Simulation summary

| compound | symmetry | case | method | remark | result |
|---|---|---|---|---|---|
| the aqueous cleavage of the Si-O bond of Si(OSiH3)F2-OSiH3 (a cluster model of SiO2) by water (helped by H2SO4) | - | 3 further explicit waters, etchant at 1 mol/L, its parts already together, associative path | ωB97M-V/C-PCM//B3LYP-D4 | this method missed its lab check; the change with temperature is unreliable | log10 of the per-bond transition state theory rate in s⁻¹ at 80 °C with 1 M preformed etchant complex 2.2; log10 of the per-bond transition state theory rate in s⁻¹ at 160 °C with 1 M preformed etchant complex 2.2 |
| gaseous trimethoxy(propyl)silane (Si(nPr)(OMe)3) | - | C atom (bonded to 2 H, C and Si), one molecule in free space | r2SCAN ΔSCF on r2SCAN+rVV10 geometries | - | C 1s XPS binding energy on the vacuum scale with single-line experimental calibration 289.78 eV; ΔE$_B$(C 1s) relative to C bound to 4 H in CH$_4$(g) -1.06 eV; initial-state C 1s chemical shift referenced to C bonded to 4 H atoms in the free CH$_4$ molecule 0.03 eV; screening contribution to the C 1s binding energy shift with respect to C bound to 4 H atoms in gaseous CH$_4$ -1.09 eV |
| H-terminated Si(100)-(2×1), one H per surface dimer atom | - | reaction Si3H8 → SiH(SiH3)2* + H* (opening one of the surface's Si-Si bonds), surface cell area 1.18 nm² | rev-vdW-DF2//r2SCAN+rVV10 | not checked against measurements | reaction energy from the separated reactants to the adsorbed products -0.46 eV |
| gallium arsenide | - | v$_\text{Ga}$–Ge$_\text{Ga}$, in the most stable geometry along its diffusion pathway | hybrid DFT (HSE06) | the same calculation in r2SCAN missed its lab check | lowest eigenvalue of the elastic dipole tensor in charge state -2, with the Fermi level at the VBM (positive for lattice expansion) -7.3 eV; intermediate principal double-force moment of the defect (elastic dipole, positive = expansive), charge -2, Fermi level at the top of the valence band -7.1 eV; P$_1$ in the -2 charge state for E$_F$ = E$_v$ (elastic dipole principal values ordered P$_1$ ≥ P$_2$ ≥ P$_3$, positive for dilatation of the crystal) -6.4 eV |
| freestanding (001)-oriented monoclinic Hf$_{0.5}$Zr$_{0.5}$O$_2$ (P21/c) thin film with a thickness of 6 cation layers | - | Hf and Zr ordered on alternate planes, bare slab biaxially strained by +3% | LDA on r2SCAN+rVV10 geometries | not checked against measurements | surface energy γ (mean of both faces, relative to the equally strained crystal) 1.88 J/m²; total energy referenced to the zero-strain bulk monoclinic phase (space group P21/c) 669.9 meV per cation; energy of the equally strained parent crystal relative to the unstrained bulk monoclinic (P21/c) phase 119.4 meV per cation; vacuum-level difference ΔE$_{vac}$ between the two sides (absolute value) 0.01 eV |
| O$_2$ adsorbed on β-Si$_3$N$_4$(0001) carrying 6.0 F atoms and 6.0 NH groups per square nanometre | - | adsorbed without dissociation, 0.67/nm² | r2SCAN+rVV10 | - | net Bader charge of the adsorbate 0.00 e; adsorption-induced vacuum level shift -0.04 eV; absolute value of the Hirshfeld magnetic moment on the adsorbate 1.98 μB |
| a-InZnO (In:Zn = 1:1) | - | In atom (bonded to 5 O; 3.05 Å from the defect) at interstitial H (charge -1; as a hydroxyl; nearest metals In at 2.6 Å, In at 2.6 Å, Zn at 2.7 Å, In at 2.7 Å and Zn at 2.7 Å) | DFT (r2SCAN) | such values missed their lab check, which had only other elements; a learned potential made the glass; the structure isn't a minimum in HSE06; it may ionize in a larger cell; metals trap two of the electrons, and in HSE06 such forms are almost never as stable as charge +1; includes a lasting rearrangement of the glass | quadrupole coupling constant C_Q of ¹¹⁵In -302 MHz; quadrupole asymmetry parameter η 0.47 |
| O-site vacancy in the amorphous phase of InGaZnO$_4$ | - | O coordination 2 In + 2 Zn, mean of 4 sites | hybrid DFT (HSE06) | a learned potential made the glass; not checked against measurements | minimum single-hop barrier for vacancy migration, q = +2 0.79 eV |
| acetic acid adsorbed on bare Si0.5Ge0.5(100), with buckled dimers (p(2×2)) | - | coverage 0.82 per nm², intact | r2SCAN+rVV10 | one random arrangement of the alloy | surface distortion energy 0.25 eV; adsorbate strain energy (distortion/interaction analysis) 0.34 eV; interaction energy of the deformed adsorbate and surface -2.01 eV; nonlocal vdW term of the adsorption energy -0.20 eV |
| Pbcn-Hf$_{0.5}$Zr$_{0.5}$O$_2$ containing 12.5 at.% La (cation basis) and 6.25 at.% F (anion basis) | - | relaxed lattice parameters and positions (zero stress), one Hf$_{14}$Zr$_{14}$La$_4$O$_{60}$F$_4$ SQS, no configurational averaging | r2SCAN+rVV10 | not checked against measurements | relative energy (polar Pca2_1 phase = 0) 51.4 meV per formula unit |
| the gas-phase dissociative ionization e⁻ + SiClBrI2 → SiClI2⁺ + Br + 2 e⁻ | - | - | ωB97M-V//ωB97X-D3(BJ) | not checked against measurements | 0 K thermochemical threshold energy 11.03 eV |
| free-standing (201) slab of antipolar orthorhombic (Pbca) ZrO$_2$ with 7 cation layers | - | indexing cell: 10.1 × 5.3 × 5.1 Å, adsorbates: none | one-shot HSE06 on r2SCAN+rVV10 orbitals and geometries | not checked against measurements | surface energy γ (mean of both faces) 1.43 J/m²; total energy relative to the bulk m-phase (P21/c) 535.4 meV per cation; relative energy of the parent bulk polymorph, referenced to bulk monoclinic P21/c 54.5 meV per cation |
| lutetium monosilicide | Cmcm | v$_\text{Si}$ defect | r2SCAN + transition-state theory with r2SCAN vibrations | this method missed its lab check on diffusion in compounds | log10 of the defect diffusion coefficient along the c axis in cm²/s at 300 °C -9.6 |
| gas-phase dissociative electron attachment e⁻ + MoCp(NO) → MoCp⁻ + NO | - | - | ωB97M-V//ωB97X-D3(BJ) | not checked against measurements; a ground state's spin is unsure; spin-contaminated | 0 K thermochemical threshold energy 2.18 eV |
| rutile germanium dioxide | P4$_2$/mnm | v$_\text{Ge}$ defect, charge -2, spin 1, about Ci symmetry, nucleus: O with 2 Ge at 1.90 Å, with the most spin, mean of 2 alike | r2SCAN on HSE06 geometries | the sign means little, as η is near 1 | quadrupolar coupling constant χ of oxygen-17 -11.6 MHz |
| aqueous-phase cathodic half-reaction [Mo(OH)$_3$(H$_2$O)$_3$]⁺ + H⁺ + e⁻ → [Mo(OH)$_2$(H$_2$O)$_4$]⁺ | - | - | PBE0-D3(BJ)/SMD//B3LYP-D4 with 12 explicit outer waters | the method's mean absolute error on like measurements is 0.19 V | E⁰ vs. standard hydrogen electrode 0.06 V |
| amorphous Hf$_2$Si$_2$O$_5$N$_2$ network | - | reaction Hf-O + H2O → Hf-OH + H-O of one molecule with one Hf-O bond, at one Hf–O–Hf linkage of 147°, 1.96 Å breaking bond selected for a low-energy final state, target Hf bonded to 6 O, leaving O to 2 Hf | r2SCAN+rVV10 | a learned potential made the glass; other bonds change too | ZPE correction to the energy of the unreacted molecule next to the bond (relative to the free gas and bare glass) 0.10 eV |
| defect complex of an oxygen vacancy and an added hydrogen atom near the a-HfO$_2$/a-SiO$_2$ heterointerface | - | d$_{int}$ = 1.2 Å (in a-HfO$_2$, from interface #1) | DFT (r2SCAN) | one site in one model; shallow levels aren't counted; the passivant doesn't stay bonded at the defect; includes a wider rearrangement of the stack; its rebonding leaves an atom further out short of a bond; its depth differs with its charge | energetically favored charge state with the Fermi level at the top of the valence band of amorphous HfO$_2$ 3 e; equilibrium charge state at E$_F$ = E$_C$ in a-HfO$_2$ -1 e |
| neutral Kr atom interacting with a neutral Rh atom in vacuum | - | lowest electronic state found, relative to the separated-atom limit | scalar-relativistic CCSD(T) | not checked against measurements | interaction potential at an internuclear distance of 1.1 Å 118.0 eV; interaction potential at an internuclear distance of 1.2 Å 75.07 eV; interaction potential at an internuclear distance of 1.3 Å 48.28 eV; interaction potential at an internuclear distance of 1.4 Å 31.27 eV; interaction potential at an internuclear distance of 1.5 Å 20.28 eV; interaction potential at an internuclear distance of 1.6 Å 13.10 eV |
| titanium at the coincidence-lattice interface of copper (111) with the (0001) face of β-phase Si$_3$N$_4$ | - | interfacial solute density of one atom per 0.50 nm², 9:1 surface cells in coincidence at 0°, Si$_3$N$_4$ side strained by -0.3% and -0.3% | RPBE | the same calculation in r2SCAN missed its lab check; an idealized interface, with no sites tried inside the Si3N4; the conductor would break within itself first; the fracture surfaces are metastable; includes a transfer of charge that parted faces wouldn't have | Rice-Wang strengthening energy per solute atom (positive = strengthening, negative = embrittling), solute remaining on the Si$_3$N$_4$ surface -0.30 eV |
| gaseous BCl(OtBu) | - | name: (tert-butoxo)chloroboron | binary-encounter-Bethe (BEB) theory on Hartree-Fock orbitals with an ωB97M-V threshold | not checked against measurements | peak electron-impact total ionization cross section (TICS) 16.1 Å²; position of the maximum in the electron ionisation cross-section 78 eV |
| Ni2Si | Pnma | O migration by the interstitial mechanism | DFT (r2SCAN) | not checked against measurements | migration barrier for 3D diffusion without ZPE correction 1.34 eV; ZPE-corrected migration barrier for 3D diffusion 1.34 eV |
| 1H-MoS$_2$ monolayer, free-standing, with two side-by-side S vacancies in the upper S plane and one Sr atom | - | adsorbed from below | r2SCAN+rVV10 | this method missed its lab check | signed height from the midplane of the layer, positive above -3.47 Å |
| the first intermediate in the aqueous cleavage of the Ga-P bond of Ga(OH)2(H2O)-PH2 (a cluster model of GaP) by HF2⁻ | - | 3 further explicit waters, etchant at 1 mol/L, a path on which the metal first binds the new group; at this point: with the bond whole and a new group other than water on the metal | B3LYP-D4/C-PCM | - | Ga–P distance to the leaving group 2.330 Å; Ga–F bond distance (new bond) 1.855 Å; angle of the new bond relative to the bond to the leaving group 113 ° |
| bare Ru(0001) | - | p-toluidine adsorbed, 1.01 nm² cell | rev-vdW-DF2//r2SCAN+rVV10 | this method missed its lab check on desorption | molecular ΔE$_{ads}$ (negative for binding) -3.14 eV |
| α-alumina | - | Nb$_\text{Al}$ defect, ground-state configuration in each charge state | DD-r2SCAN | not checked against measurements | lowest eigenvalue of the elastic dipole tensor in charge state +2, with the Fermi level at the VBM (positive for lattice expansion) 10.8 eV; intermediate principal double-force moment of the defect (elastic dipole, positive = expansive), charge +2, Fermi level at the top of the valence band 10.8 eV; P$_1$ in the +2 charge state for E$_F$ = E$_v$ (elastic dipole principal values ordered P$_1$ ≥ P$_2$ ≥ P$_3$, positive for dilatation of the crystal) 25.7 eV |
| one Sr atom on free-standing monolayer h-BN with a single B vacancy whose 3 rim atoms are replaced by O | - | - | HSE06+rVV10 on r2SCAN+rVV10 geometries | the same calculation in r2SCAN+rVV10 missed its lab check | binding energy at the global-minimum site with respect to the free atom, positive if bound 0.60 eV; E$_{TS}$ − E$_{free}$ atom for penetration through the sheet 3.54 eV; energy at the most stable site relative to an adatom on the pristine sheet -0.37 eV; transition-state energy for passing through the sheet, relative to an adatom on the pristine sheet 3.78 eV |
| gas-phase DI channel e⁻ + GeCl$_2$I → 2e⁻ + GeClI⁺ + Cl | - | - | CCSD(T)//ωB97X-D3(BJ) | not checked against measurements | 0 K thermochemical threshold energy 11.48 eV |
| interfacial B in the Cu(111)/two-layer graphene coincidence supercell | - | area per solute 0.66 nm², commensurate at 12:13 surface cells, twist angle of 16.1°, in-plane strains of -1.5% and -1.5% in the graphene | r2SCAN+rVV10 | not checked against measurements; an idealized interface, with no sites tried inside the graphene | minimum segregation energy over all sites, relative to an interstitial site in bulk Cu (negative if bound) -0.53 eV |
| gas-phase dissociation ZrEtCl⁺ → ZrCl + C2H5⁺ | - | - | ωB97M-V//ωB97X-D3(BJ) | not checked against measurements; a ground state's spin is unsure | dissociation energy at 0 K 4.68 eV |
| an extra K atom in amorphous Si3N4 | - | charge +1, mean over cells | HSE06 on r2SCAN geometries | not checked against measurements; a learned potential made the glass; a saddle is unconfirmed; the guest binds to a flaw of the glass in some cells; a lower path may be missing | migration barrier over 10 Å from the lowest-energy site 5.41 eV |
| the gas-phase reaction Al(C2H5)2(CH3O) → AlH(C2H5)2 + HCHO | - | - | CCSD(T)//PBE0-D3(BJ) | the same calculation in ωB97M-V missed its lab check on main-group barriers; the saddle lies below the separated products | activation enthalpy ΔH‡ at 298 K, one step 187.4 kJ/mol |